Simulation summary

Q: What does vdW-DF3-opt2 give for Sr2AuSb (Amm2)?
A: The wavenumber of the lowest-lying optical phonon at the Brillouin zone centre (negative if imaginary) is 52.83 cm⁻¹.

Q: What does PBEsol give for tetragonal Au1 Ba1 In3 (I4mm)?
A: The bulk resistivity × MFP, basal plane is 13.70 10⁻¹⁶ Ω m², the ρ × λ parallel to the c axis is 20.77 10⁻¹⁶ Ω m², the Poisson's ratio from the Hill-averaged bulk and shear moduli is 0.318, the speed of sound (longitudinal, polycrystalline) is 3.150 km/s, the vt (polycrystal) is 1.629 km/s and the Debye temperature from elastic wave velocities is 180.9 K.

Q: What does HSE06 give for monoclinic Ca2 Mg1 N2 (C2/m) ((001) plane strained biaxially by +0.5%)?
A: The volume is 17.6 A^3/atom.

Q: What does r²SCAN give for cubic Ba4 S3 Se1 (Pm-3m)?
A: The formation enthalpy is -2.42 eV/atom.

Experimentally, O4 Si1 Zn2 (willemite, R-3) at ambient pressure has a static permittivity of 6.6 (ceramic, microwave frequency).
Task: estimate the r²SCAN+D3(BJ)-ATM result for tetragonal O4 Si1 Zn2 (I-42d) (at 3 gigapascals).
Answer: static k value 9.4

Q: What does PET-OMat-S (machine-learned potential) give for CaTiNiAs2 (I-4m2) (remark: without LO-TO splitting)?
A: The highest Γ-point phonon frequency is 307 cm⁻¹.

Q: What does PET-MAD-S 1.6 (machine-learned potential) give for FrCs3Pt2H4 (Amm2)?
A: The Debye temperature from elastic wave velocities is 101.3 K.

Task: estimate the HSE12 result for Sr3GeO5 (P-43m).
Answer: computed direct band gap 4.312 eV

Task: estimate the r²SCAN result for Sc2Au2C (R-3m).
Answer: density of states within about 0.2 eV of the Fermi energy 0.212 states/eV per atom, Drude plasma energy ħω_p averaged over directions 3.227 eV, bare in-plane plasma frequency ωp,ab 3.464 eV, ωp ∥ c 2.690 eV, direction-averaged resistivity scaling figure of merit (ρ0λ) 29.44 10⁻¹⁶ Ω m² and bulk resistivity × MFP, basal plane 28.54 10⁻¹⁶ Ω m²

Task: estimate the PBEsol result for tetragonal Al2 Ga2 Mg1 (I4/mmm).
Answer: volume 18.6 A^3/atom

Task: estimate the optPBE-vdW result for cubic Fe1 Mn1 Sn1 V1 (F-43m).
Answer: formation enthalpy -0.03 eV/atom

Task: estimate the DD-PBE0 result for trigonal C1 Hf2 N4 (P-3m1) (uniaxial [0001] strain of +2%, laterally clamped).
Answer: computed direct band gap 3.896 eV

Task: estimate the r²SCAN result for ZnHfO3 (R-3).
Answer: density ρ 8.407 g/cc, mean distance to the closest neighbouring atom 2.032 angstrom, lattice parameter along the a axis 5.334 angstrom and mean bond length between the Hf site and its 6 nearest neighbours 2.094 angstrom

Q: What does BEEF-vdW give for rutile SnO2?
A: The wavenumber of the lowest-lying optical phonon at the Brillouin zone centre (negative if imaginary) is 110.0 cm⁻¹.

Task: estimate the PBEsol result for Ti2N (P-31m) (remark: without LO-TO splitting).
Answer: highest Γ-point phonon frequency 605 cm⁻¹

Task: estimate the r²SCAN result for V4AgCuC2 (P-6m2).
Answer: computed band-gap energy 0.00 eV

Task: estimate the MACE-MPA-0 (machine-learned potential) result for monoclinic La2 Pd1 Sn3 (Cm).
Answer: formation enthalpy -0.78 eV/atom

Q: What does r²SCAN+rVV10 give for hexagonal Se1 Sn1 Te1 Zn1 (P63mc)?
A: The volume is 29.7 A^3/atom.

Q: What does LDA give for tetragonal C4 Hf1 Nb1 Ti2 (P4mm)?
A: The computed band-gap energy is 0.00 eV.

Task: estimate the PBEsol result for MgZrPd2 (P4/mmm) (remark: without LO-TO splitting).
Answer: highest Γ-point phonon frequency 266 cm⁻¹

Task: estimate the optB86b-vdW result for trigonal C4 Sn2 Ti1 V1 (P3m1) (remark: doubtful: it includes the strain energy of another functional's geometry).
Answer: formation enthalpy 0.46 eV/atom

Q: What does HSE06 give for CrB-type CaSi (-2% uniaxial strain parallel to [100])?
A: The density of states within about 0.2 eV of the Fermi energy is 0.333 states/eV per atom, the mean Fermi speed is 4.556 10⁵ m/s, the E_strained − E_unstrained is 2.778 meV/atom and the uniaxial stress (tension positive) is -1.867 GPa.

Q: What does r²SCAN give for kesterite Ag2ZnSnTe4?
A: The hole eff. mass (directional harmonic avg.) is 0.139 m_0.

Task: estimate the r²SCAN result for trigonal Cd3 Mg3 Se5 Te1 (P3m1) (-1.6% uniaxial strain parallel to [0001]) (remark: without LO-TO splitting).
Answer: highest Γ-point phonon frequency 313 cm⁻¹